Q: What does r²SCAN+rVV10 give for the reaction SiH2Cl2(g) → SiH2Cl* + Cl* (dissociative adsorption) at the two atoms of one dimer (bare Si and bare Si) on otherwise Cl-covered Si(001)-2×1 (2.36 nm² cell)?
A: The transition-state interatomic distance of the Si–Si bond made in the reaction is 2.79 Å, the R(Cl-Si) in the transition-state geometry, new bond is 2.23 Å, the TS bond length of the Si–Cl bond that is cleaved is 2.30 Å and the lower bound on the TS imaginary frequency is 85 1/cm.